DFT results

r2SCAN+D3(BJ)-ATM predicts that Va_Al (q = 0) in Ti6Al2O (Fm-3m) (supercell size: 36 atoms) (remark: doubtful: the moment doesn't fit the electron count, so bands are partly filled on this k-mesh) has a net μ_spin per cell of 3.886 Bohr magnetons and a largest atomic spin magnetic moment of 0.178 Bohr magnetons.
r2SCAN meta-GGA gives Fe substituting for Ge (5-fold site) in Ru2Ge3 (P-4c2) (1 in 24) (remark: doubtful: the moment doesn't fit the electron count, so bands are partly filled on this k-mesh) a net μ_spin per cell of 4.445 Bohr magnetons and a largest atomic spin magnetic moment of 3.523 Bohr magnetons.